{"compound": "antiparallel bilayer of MgBr2 on SnSe2 with its upper layer shifted 7/12 of the cell's long diagonal from AbC CbA stacking", "system": "site labels read bottom to top with capitals for anions, layers strained to one common lattice, AbC AcB stacking at 1/3", "method": "r2SCAN+rVV10", "remark": "not checked against measurements", "energy relative to AbC AcB stacking [meV per unit cell]": 7.66, "interlayer spacing between the facing atomic planes [Å]": 3.349, "electrostatic potential step (vacuum above minus below) [mV]": 106.4}
{"compound": "intermediate structure of antiparallel bilayer CdCl2 halfway between its AbC-AcB and AbC-BaC states", "system": "stacking notation starts at the bottom, capitals mark anions", "method": "rev-vdW-DF2", "remark": "not checked against measurements", "energy relative to AbC AcB stacking [meV per unit cell]": 13.04, "interlayer spacing between the facing atomic planes [Å]": 3.081}
{"compound": "a bilayer of SnSSe (S-Sn-Se from the bottom) on ZrSe2 in AbC CbA stacking", "system": "sites lettered from the bottom, anions in capitals, strained to a common lattice", "method": "r2SCAN+rVV10", "remark": "not checked against measurements", "energy relative to AbC AcB stacking [meV per unit cell]": 80.46, "interlayer spacing between the facing atomic planes [Å]": 3.723, "electrostatic potential step (vacuum above minus below) [mV]": 379.7}
{"compound": "antiparallel heterobilayer of CdCl2 (top) and SnSe2 (bottom) at the halfway point of the slide from AbC AcB to AbC BaC", "system": "stacking notation starts at the bottom, capitals mark anions, common in-plane lattice imposed on the layers", "method": "HSE06-D3(BJ) on r2SCAN+rVV10 geometries", "remark": "not checked against measurements; sensitive to the layer spacing, which this method didn't relax", "energy relative to AbC AcB stacking [meV per unit cell]": 18.14}
{"compound": "bilayer of PtSSe (Se-Pt-S from the bottom) on PtSSe (S-Pt-Se from the bottom) with its upper layer shifted 1/6 of the cell's long diagonal from AbC CbA stacking", "system": "sites lettered from the bottom, anions in capitals, AbC AcB is at 1/3", "method": "r2SCAN+rVV10", "remark": "not checked against measurements", "energy relative to AbC AcB stacking [meV per unit cell]": 60.11, "interlayer spacing between the facing atomic planes [Å]": 3.577, "electrostatic potential step (vacuum above minus below) [mV]": 10.9}
{"compound": "HfSe2-supported HfSSe layer (S-Hf-Se bottom to top) in the registry halfway between AbC AcB and AbC BaC", "system": "stacking notation starts at the bottom, capitals mark anions, common in-plane lattice imposed on the layers", "method": "optB86b-vdW", "remark": "not checked against measurements; sensitive to the choice of valence shells", "energy relative to AbC AcB stacking [meV per unit cell]": 11.59, "interlayer spacing between the facing atomic planes [Å]": 3.162}
{"compound": "antiparallel bilayer of CdI2-type ZnBr2 midway between AbC AcB and AbC BaC stacking", "system": "stacking notation starts at the bottom, capitals mark anions", "method": "DFT-LDA", "remark": "not checked against measurements", "energy relative to AbC AcB stacking [meV per unit cell]": 10.33, "interlayer spacing between the facing atomic planes [Å]": 3.252}
{"compound": "a bilayer of SnSSe (Se-Sn-S from the bottom) on ZrS2 in AbC BaC stacking", "system": "sites lettered from the bottom, anions in capitals, strained to a common lattice", "method": "optB86b-vdW", "remark": "not checked against measurements; sensitive to the choice of valence shells", "energy relative to AbC AcB stacking [meV per unit cell]": 16.10, "interlayer spacing between the facing atomic planes [Å]": 3.091}
{"compound": "an antiparallel bilayer of CdI2-type ZnI2 in AbC CbA stacking", "system": "sites lettered from the bottom, anions in capitals", "method": "r2SCAN+rVV10", "remark": "not checked against measurements", "energy relative to AbC AcB stacking [meV per unit cell]": 67.63, "interlayer spacing between the facing atomic planes [Å]": 4.247}
{"compound": "AbC CbA-derived ZrSSe/HfSe2 bilayer with the upper ZrSSe layer translated by 7/12 of the long diagonal, Se-Zr-S from the bottom", "system": "site labels read bottom to top with capitals for anions, layers strained to one common lattice, AbC AcB stacking at 1/3", "method": "r2SCAN+rVV10", "remark": "not checked against measurements", "energy relative to AbC AcB stacking [meV per unit cell]": 7.08, "interlayer spacing between the facing atomic planes [Å]": 3.233, "electrostatic potential step (vacuum above minus below) [mV]": -0.6}
{"compound": "SnS2-supported SnSSe layer (S-Sn-Se bottom to top) in the registry halfway between AbC AcB and AbC BaC", "system": "stacking notation starts at the bottom, capitals mark anions, common in-plane lattice imposed on the layers", "method": "HSE06-D3(BJ) on r2SCAN+rVV10 geometries", "remark": "not checked against measurements; sensitive to the layer spacing, which this method didn't relax", "energy relative to AbC AcB stacking [meV per unit cell]": 24.86}